a photodiode's simulation (drift-diffusion, with HSE06's gap and AMSET on r2SCAN's bands) gives Mg₄CdS₅ (#87) (wavelength: 248, thickness: 2000, diameter: 50, bias: 3, gap: HSE06, bands: semilocal) a photodiode 3 dB bandwidth of 3.21 GHz, a QE at 248 nm of 100 %, a η × f_3dB of 3.21 GHz and a J_sat of 279.6 A/cm².

a photodiode's simulation (drift-diffusion, with HSE06's gap and AMSET on r2SCAN's bands) gives CuBO₂ (#122) (wavelength: 193, thickness: 1200, diameter: 40, bias: 3, gap: HSE06, bands: semilocal) a photodiode 3 dB bandwidth of 9.02 GHz, a QE at 193 nm of 100 %, a η × f_3dB of 9.02 GHz and a J_sat of 796.1 A/cm².

a photodiode's simulation (drift-diffusion, with HSE06's gap and AMSET on r2SCAN's bands) gives Y₂SbO₄(AsO₄) (#13) (wavelength: 193, thickness: 1000, diameter: 30, bias: 2, gap: HSE06, bands: semilocal) a photodiode 3 dB bandwidth of 5.75 GHz, a QE at 193 nm of 100 %, a η × f_3dB of 5.75 GHz and a J_sat of 1326.5 A/cm².

a photodiode's simulation (drift-diffusion, with HSE06's gap and AMSET on r2SCAN's bands) predicts that tetragonal spinel Zn₂GeO₄ (wavelength: 266, thickness: 1200, diameter: 40, bias: 3, gap: HSE06, bands: semilocal) has a photodiode 3 dB bandwidth of 12.31 GHz, a QE at 266 nm of 97 %, a η × f_3dB of 11.91 GHz and a J_sat of 2368.6 A/cm².

a photodiode's simulation (drift-diffusion, with HSE06's gap and AMSET on r2SCAN's bands) gives SrGe2O5 (Pnma) a photodiode 3 dB bandwidth of 2.71 GHz, a η × f_3dB of 2.71 GHz, a J_sat of 187.6 A/cm² and a QE at 193 nm of 100 %.

a photodiode's simulation (drift-diffusion, with G0W0's gap and AMSET on r2SCAN's bands) predicts that BiCdO3 (R3) (wavelength: 430, thickness: 400, diameter: 20, bias: 0.8, gap: G0W0, bands: semilocal) has a photodiode 3 dB bandwidth of 9.97 GHz, a QE at 430 nm of 97 %, a η × f_3dB of 9.63 GHz and a J_sat of 3470.4 A/cm².

a photodiode's simulation (drift-diffusion, with HSE06's gap and AMSET on r2SCAN's bands) predicts that Ba₂Mg₄BiSb₃ (#164) (wavelength: 580, thickness: 500, diameter: 5, bias: 0, gap: HSE06, bands: semilocal) has a photodiode 3 dB bandwidth of 8.19 GHz, a QE at 580 nm of 100 %, a η × f_3dB of 8.19 GHz and a J_sat of 624.3 A/cm².

a photodiode's simulation (drift-diffusion from r2SCAN+rVV10 and HSE06, with an input set by hand) predicts that CdGaAsS (#160) (wavelength: 530, thickness: 600, diameter: 10, bias: 0.5, gap: HSE06, bands: semilocal, electron mobility: 1200, hole mobility: 31) (remark: with an input set by hand) has a photodiode 3 dB bandwidth of 68.29 GHz, a QE at 530 nm of 99 %, a η × f_3dB of 67.71 GHz and a J_sat of 7239.2 A/cm².

a photodiode's simulation (drift-diffusion, with HSE06's gap and AMSET on r2SCAN's bands) predicts that SiSe₂ (#72) (wavelength: 248, thickness: 2000, diameter: 50, bias: 3, gap: HSE06, bands: semilocal) has a photodiode 3 dB bandwidth of 3.10 GHz, a QE at 248 nm of 100 %, a η × f_3dB of 3.10 GHz and a J_sat of 121.8 A/cm².

a photodiode's simulation (drift-diffusion, with HSE06's gap and AMSET on r2SCAN's bands) predicts that BaCd₂Zn₂Se₄S (#115) (wavelength: 355, thickness: 2000, diameter: 80, bias: 5, gap: HSE06, bands: semilocal) has a photodiode 3 dB bandwidth of 4.59 GHz, a QE at 355 nm of 100 %, a η × f_3dB of 4.59 GHz and a J_sat of 332.6 A/cm².

a photodiode's simulation (drift-diffusion from r2SCAN+rVV10 and HSE06, with an input set by hand) predicts that RhSbSe (#198) (wavelength: 980, thickness: 1000, diameter: 20, bias: 1, gap: HSE06, bands: hse06, shift: -0.5) (remark: with an input set by hand) has a photodiode 3 dB bandwidth of 14.37 GHz, a QE at 980 nm of 100 %, a η × f_3dB of 14.37 GHz and a J_sat of 1207.0 A/cm².

a photodiode's simulation (drift-diffusion, with HSE06's gap and AMSET on r2SCAN's bands) predicts that h-MgO (P63/mmc) (wavelength: 213, thickness: 1000, diameter: 30, bias: 2, gap: HSE06, bands: semilocal) has a photodiode 3 dB bandwidth of 29.44 GHz, a QE at 213 nm of 97 %, a η × f_3dB of 28.51 GHz and a J_sat of 4653.1 A/cm².

a photodiode's simulation (drift-diffusion, with HSE06's gap and AMSET on r2SCAN's bands) predicts that TlInAl₂As₄ (#82) (wavelength: 630, thickness: 600, diameter: 10, bias: 0.5, gap: HSE06, bands: semilocal) has a photodiode 3 dB bandwidth of 62.42 GHz, a QE at 630 nm of 98 %, a η × f_3dB of 60.99 GHz and a J_sat of 8766.1 A/cm².

a photodiode's simulation (drift-diffusion from r2SCAN+rVV10 and HSE06, with an input set by hand) predicts that Tl₂HgS₄ (#82) (wavelength: 940, thickness: 800, diameter: 10, bias: 2.8, gap: HSE06, bands: hse06, shift: -0.25) (remark: with an input set by hand) has a photodiode 3 dB bandwidth of 26.12 GHz, a QE at 940 nm of 99 %, a η × f_3dB of 25.73 GHz and a J_sat of 8218.4 A/cm².

a photodiode's simulation (drift-diffusion, with HSE06's gap and AMSET on r2SCAN's bands) gives GaAl₃N₄ (#31) (wavelength: 193, thickness: 2000, diameter: 80, bias: 5, gap: HSE06, bands: semilocal) a photodiode 3 dB bandwidth of 14.37 GHz, a QE at 193 nm of 100 %, a η × f_3dB of 14.37 GHz and a J_sat of 1518.6 A/cm².

a photodiode's simulation (drift-diffusion, with HSE06's gap and AMSET on r2SCAN's bands) gives HfO₂ (#61) (wavelength: 213, thickness: 1200, diameter: 40, bias: 3, gap: HSE06, bands: semilocal) a photodiode 3 dB bandwidth of 4.44 GHz, a QE at 213 nm of 84 %, a η × f_3dB of 3.73 GHz and a J_sat of 2117.7 A/cm².